Task: estimate the HSE06 ΔSCF on r²SCAN geometries result for a Ga atom (neighbours O at 1.83, 1.84 and 1.86 Å; H at 1.59 Å; nearest metal Zn at 2.91 Å; 1.59 Å from the defect) at an O vacancy holding one H (charge -1; as H on metal; the missing O was bonded to 1 In, 1 Ga and 1 Zn; nearest metals Ga at 1.8 Å, Zn at 2.1 Å, In at 2.6 Å, Zn at 2.7 Å and Zn at 3.3 Å) in a-InGaZnO₄ (remark: not checked against measurements; a learned potential made the glass; it may ionize in a larger cell; metals trap two of the electrons, and in HSE06 such forms are almost never as stable as charge +1; includes a lasting rearrangement of the glass; without the cell's charged background, about 0.2 eV higher per unit of positive charge).
Answer: ΔBE(Ga 2p) relative to the Ga mean in the defect-free film -0.05 eV

Q: What does r²SCAN ΔSCF give for a Ga atom (neighbours O at 1.83, 1.87 and 1.91 Å; H at 1.54 Å; nearest metal Ga at 3.10 Å; 1.54 Å from the defect) at interstitial H (charge -1; as H on metal; nearest metals Ga at 1.5 Å, Ga at 1.9 Å, Ga at 2.9 Å, Ga at 3.2 Å and Ga at 3.3 Å) in a-Ga₂O₃ (remark: not checked against measurements; a learned potential made the glass; usually not the lowest form at this charge; without the cell's charged background, about 0.2 eV higher per unit of positive charge)?
A: The ΔBE(Ga 2p) relative to the Ga mean in the defect-free film is -0.16 eV.

Task: estimate the HSE06 ΔSCF on r²SCAN geometries result for substitutional F on the N site (FN) in GaN (gallium(III) nitride) (charge 0, atom: Ga with 3 N at 1.99 to 2.06 Å, 2.8 Å from the defect) (remark: such values missed their lab check, which had only other elements).
Answer: change in gallium 2p binding energy from its perfect-crystal value -0.61 eV